PET-OMat-S+D3(BJ) (machine-learned potential) predicts that C$_{3}$S$_{8}$ in P$\bar{1}$ (at a pressure of 3 GPa) (remark: without LO-TO splitting) has a highest optical phonon frequency at Γ of 1388 cm-1. PET-OMat-S (machine-learned potential) gives Hf$_{4}$RuAlC$_{2}$ in P$\bar{6}$m2 (remark: without LO-TO splitting) a highest optical phonon frequency at Γ of 549 cm-1.